Calculated properties

crystal & symmetry & system & functional & remark & m$_{loc}$(Si), q = -1, PAW-sphere projection [Bohr magnetons] \\
\hline
Zn$_{4}$SeS$_{3}$ & P$\bar{4}$3m & silicon substitutional on sulfur, alloy with ordered site occupancies & r²SCAN & the spin is unsure & 0.19 \\